Calculated properties

1. Br4Cu2LiTl (I222, #23): HSEsol (remark: without LO-TO splitting) top optical phonon 311 cm⁻¹
2. C4NbW3 (Amm2, #38): BEEF-vdW energy of formation -0.2 eV per atom
3. N2RuTa (Pmma, #51): PBEsol density of states within about 0.2 eV of the Fermi level 0.555 states/eV per atom, shear modulus (Hill average) 169.3 GPa, Young's modulus (Hill average) 436.5 GPa, Poisson's ratio (Hill average) 0.289, longitudinal speed of sound in a polycrystal 6.661 km/s, transverse speed of sound in a polycrystal 3.629 km/s
4. Al2As3Ga4P3 (P-4m2, #115), +1.5% uniaxial strain along [100]: PET-OMat-S (machine-learned potential) volume 22 Å³ per atom